{"formula": "amorphous Si0.7Al0.3O1.105N0.497", "xc": "r²SCAN+rVV10", "remark": "a learned potential made the glass", "harmonic heat capacity at 100 K [J g⁻¹ K⁻¹]": 0.215, "harmonic heat capacity at 150 K [J g⁻¹ K⁻¹]": 0.374, "harmonic heat capacity at 200 K [J g⁻¹ K⁻¹]": 0.514, "harmonic heat capacity at 250 K [J g⁻¹ K⁻¹]": 0.633, "harmonic heat capacity at room temperature [J g⁻¹ K⁻¹]": 0.732, "harmonic heat capacity at 400 K [J g⁻¹ K⁻¹]": 0.880}
{"formula": "Mo74Si26 glass", "xc": "r2SCAN meta-GGA", "remark": "a learned potential made the glass", "harmonic heat capacity at 100 K [J g⁻¹ K⁻¹]": 0.168, "harmonic heat capacity at 150 K [J g⁻¹ K⁻¹]": 0.226, "harmonic heat capacity at 200 K [J g⁻¹ K⁻¹]": 0.258, "harmonic heat capacity at 250 K [J g⁻¹ K⁻¹]": 0.277, "harmonic heat capacity at room temperature [J g⁻¹ K⁻¹]": 0.288, "harmonic heat capacity at 400 K [J g⁻¹ K⁻¹]": 0.301}
{"formula": "amorphous Si0.53Ba0.31B0.16O0.839N0.514", "xc": "r²SCAN+rVV10", "remark": "a learned potential made the glass", "harmonic heat capacity at 100 K [J g⁻¹ K⁻¹]": 0.203, "harmonic heat capacity at 150 K [J g⁻¹ K⁻¹]": 0.288, "harmonic heat capacity at 200 K [J g⁻¹ K⁻¹]": 0.360, "harmonic heat capacity at 250 K [J g⁻¹ K⁻¹]": 0.419, "harmonic heat capacity at room temperature [J g⁻¹ K⁻¹]": 0.469, "harmonic heat capacity at 400 K [J g⁻¹ K⁻¹]": 0.543}
{"formula": "amorphous 71.5ZnO·24.9SnO2·3.6Al2O3", "xc": "r²SCAN+rVV10", "remark": "a learned potential made the glass", "harmonic heat capacity at 100 K [J g⁻¹ K⁻¹]": 0.208, "harmonic heat capacity at 150 K [J g⁻¹ K⁻¹]": 0.300, "harmonic heat capacity at 200 K [J g⁻¹ K⁻¹]": 0.372, "harmonic heat capacity at 250 K [J g⁻¹ K⁻¹]": 0.424, "harmonic heat capacity at room temperature [J g⁻¹ K⁻¹]": 0.461, "harmonic heat capacity at 400 K [J g⁻¹ K⁻¹]": 0.509}
{"formula": "amorphous Si65H35 at 2.146 g/cm³", "xc": "r²SCAN+rVV10", "remark": "a learned potential made the glass", "harmonic heat capacity at 100 K [J g⁻¹ K⁻¹]": 0.320, "harmonic heat capacity at 150 K [J g⁻¹ K⁻¹]": 0.497, "harmonic heat capacity at 200 K [J g⁻¹ K⁻¹]": 0.648, "harmonic heat capacity at 250 K [J g⁻¹ K⁻¹]": 0.767, "harmonic heat capacity at room temperature [J g⁻¹ K⁻¹]": 0.856, "harmonic heat capacity at 400 K [J g⁻¹ K⁻¹]": 0.975}
{"formula": "Ca68Ti20Mg12 glass", "xc": "r2SCAN meta-GGA", "remark": "a learned potential made the glass; the alloy has partly unmixed", "harmonic heat capacity at 500 K [J g⁻¹ K⁻¹]": 0.619, "harmonic heat capacity at 600 K [J g⁻¹ K⁻¹]": 0.621}
{"formula": "amorphous Fe71Hf14Co9Si6", "xc": "r2SCAN meta-GGA", "remark": "a learned potential made the glass", "harmonic heat capacity at 500 K [J g⁻¹ K⁻¹]": 0.336, "harmonic heat capacity at 600 K [J g⁻¹ K⁻¹]": 0.339}
{"formula": "amorphous 70.1SiO2·19.5Na2O·10.4B2O3", "xc": "r²SCAN+rVV10", "remark": "a learned potential made the glass", "harmonic heat capacity at 500 K [J g⁻¹ K⁻¹]": 1.04, "harmonic heat capacity at 600 K [J g⁻¹ K⁻¹]": 1.10}
{"formula": "amorphous Zr31Hf28Ta23Ti18 oxide", "xc": "r²SCAN+rVV10", "remark": "a learned potential made the glass", "harmonic heat capacity at 500 K [J g⁻¹ K⁻¹]": 0.425, "harmonic heat capacity at 600 K [J g⁻¹ K⁻¹]": 0.440}
{"formula": "amorphous 19.5Al2O3·37.6HfO2·14.8Y2O3·28.2ZrO2", "xc": "r²SCAN+rVV10", "remark": "a learned potential made the glass", "harmonic heat capacity at 500 K [J g⁻¹ K⁻¹]": 0.486, "harmonic heat capacity at 600 K [J g⁻¹ K⁻¹]": 0.503}
{"formula": "Mo64Nb36 glass", "xc": "r2SCAN meta-GGA", "remark": "a learned potential made the glass", "harmonic heat capacity at 100 K [J g⁻¹ K⁻¹]": 0.170, "harmonic heat capacity at 150 K [J g⁻¹ K⁻¹]": 0.213, "harmonic heat capacity at 200 K [J g⁻¹ K⁻¹]": 0.233, "harmonic heat capacity at 250 K [J g⁻¹ K⁻¹]": 0.243, "harmonic heat capacity at room temperature [J g⁻¹ K⁻¹]": 0.249, "harmonic heat capacity at 400 K [J g⁻¹ K⁻¹]": 0.255}
{"formula": "amorphous Sb23Se39Te38", "xc": "r²SCAN+rVV10", "remark": "a learned potential made the glass", "harmonic heat capacity at 100 K [J g⁻¹ K⁻¹]": 0.188, "harmonic heat capacity at 150 K [J g⁻¹ K⁻¹]": 0.210, "harmonic heat capacity at 200 K [J g⁻¹ K⁻¹]": 0.219, "harmonic heat capacity at 250 K [J g⁻¹ K⁻¹]": 0.223, "harmonic heat capacity at room temperature [J g⁻¹ K⁻¹]": 0.226, "harmonic heat capacity at 400 K [J g⁻¹ K⁻¹]": 0.229}
{"formula": "amorphous 40Al2O3·13.8Ta2O5·26.2TiO2·20SiO2", "xc": "r²SCAN+rVV10", "remark": "a learned potential made the glass", "harmonic heat capacity at 100 K [J g⁻¹ K⁻¹]": 0.182, "harmonic heat capacity at 150 K [J g⁻¹ K⁻¹]": 0.298, "harmonic heat capacity at 200 K [J g⁻¹ K⁻¹]": 0.397, "harmonic heat capacity at 250 K [J g⁻¹ K⁻¹]": 0.476, "harmonic heat capacity at room temperature [J g⁻¹ K⁻¹]": 0.539, "harmonic heat capacity at 400 K [J g⁻¹ K⁻¹]": 0.625}
{"formula": "amorphous Si6C78H16 (at.%, mass density 2.163 g cm⁻³)", "xc": "r²SCAN+rVV10", "remark": "a learned potential made the glass", "harmonic heat capacity at 100 K [J g⁻¹ K⁻¹]": 0.161, "harmonic heat capacity at 150 K [J g⁻¹ K⁻¹]": 0.320, "harmonic heat capacity at 200 K [J g⁻¹ K⁻¹]": 0.490, "harmonic heat capacity at 250 K [J g⁻¹ K⁻¹]": 0.659, "harmonic heat capacity at room temperature [J g⁻¹ K⁻¹]": 0.819, "harmonic heat capacity at 400 K [J g⁻¹ K⁻¹]": 1.10}
{"formula": "amorphous Ge19Te72S9", "xc": "r²SCAN+rVV10", "remark": "a learned potential made the glass", "harmonic heat capacity at 100 K [J g⁻¹ K⁻¹]": 0.178, "harmonic heat capacity at 150 K [J g⁻¹ K⁻¹]": 0.201, "harmonic heat capacity at 200 K [J g⁻¹ K⁻¹]": 0.212, "harmonic heat capacity at 250 K [J g⁻¹ K⁻¹]": 0.218, "harmonic heat capacity at room temperature [J g⁻¹ K⁻¹]": 0.221, "harmonic heat capacity at 400 K [J g⁻¹ K⁻¹]": 0.225}
{"formula": "amorphous 38.7In2O3·29.4Al2O3·18.5SnO2·13.4ZnO", "xc": "r²SCAN+rVV10", "remark": "a learned potential made the glass", "harmonic heat capacity at 500 K [J g⁻¹ K⁻¹]": 0.528, "harmonic heat capacity at 600 K [J g⁻¹ K⁻¹]": 0.547}
{"formula": "Zr62Nb22Si6P10 glass", "xc": "r2SCAN meta-GGA", "remark": "a learned potential made the glass", "harmonic heat capacity at 100 K [J g⁻¹ K⁻¹]": 0.197, "harmonic heat capacity at 150 K [J g⁻¹ K⁻¹]": 0.244, "harmonic heat capacity at 200 K [J g⁻¹ K⁻¹]": 0.267, "harmonic heat capacity at 250 K [J g⁻¹ K⁻¹]": 0.279, "harmonic heat capacity at room temperature [J g⁻¹ K⁻¹]": 0.287, "harmonic heat capacity at 400 K [J g⁻¹ K⁻¹]": 0.294}
{"formula": "amorphous (HfO2)0.89(ZrO2)0.11", "xc": "r²SCAN+rVV10", "remark": "a learned potential made the glass", "harmonic heat capacity at 500 K [J g⁻¹ K⁻¹]": 0.333, "harmonic heat capacity at 600 K [J g⁻¹ K⁻¹]": 0.344}
{"formula": "amorphous Al69Ba17Hf14 oxide", "xc": "r²SCAN+rVV10", "remark": "a learned potential made the glass", "harmonic heat capacity at 500 K [J g⁻¹ K⁻¹]": 0.586, "harmonic heat capacity at 600 K [J g⁻¹ K⁻¹]": 0.612}
{"formula": "amorphous Hf76Al16Ti8 oxide", "xc": "r²SCAN+rVV10", "remark": "a learned potential made the glass", "harmonic heat capacity at 500 K [J g⁻¹ K⁻¹]": 0.368, "harmonic heat capacity at 600 K [J g⁻¹ K⁻¹]": 0.382}
{"formula": "amorphous Co73Nb16Fe6Si5", "xc": "r2SCAN meta-GGA", "remark": "a learned potential made the glass; some cells are partly ordered", "harmonic heat capacity at 100 K [J g⁻¹ K⁻¹]": 0.222, "harmonic heat capacity at 150 K [J g⁻¹ K⁻¹]": 0.297, "harmonic heat capacity at 200 K [J g⁻¹ K⁻¹]": 0.335, "harmonic heat capacity at 250 K [J g⁻¹ K⁻¹]": 0.355, "harmonic heat capacity at room temperature [J g⁻¹ K⁻¹]": 0.367, "harmonic heat capacity at 400 K [J g⁻¹ K⁻¹]": 0.380}
{"formula": "amorphous Si79N11H10 (at.%, mass density 2.283 g cm⁻³)", "xc": "r²SCAN+rVV10", "remark": "a learned potential made the glass", "harmonic heat capacity at 500 K [J g⁻¹ K⁻¹]": 0.900, "harmonic heat capacity at 600 K [J g⁻¹ K⁻¹]": 0.934}
{"formula": "amorphous 74ZnO·15MgO·11GeO2", "xc": "r²SCAN+rVV10", "remark": "a learned potential made the glass", "harmonic heat capacity at 100 K [J g⁻¹ K⁻¹]": 0.240, "harmonic heat capacity at 150 K [J g⁻¹ K⁻¹]": 0.346, "harmonic heat capacity at 200 K [J g⁻¹ K⁻¹]": 0.427, "harmonic heat capacity at 250 K [J g⁻¹ K⁻¹]": 0.486, "harmonic heat capacity at room temperature [J g⁻¹ K⁻¹]": 0.529, "harmonic heat capacity at 400 K [J g⁻¹ K⁻¹]": 0.582}
{"formula": "amorphous B56Al18Mg18Si8 oxide", "xc": "r²SCAN+rVV10", "remark": "a learned potential made the glass", "harmonic heat capacity at 500 K [J g⁻¹ K⁻¹]": 1.14, "harmonic heat capacity at 600 K [J g⁻¹ K⁻¹]": 1.22}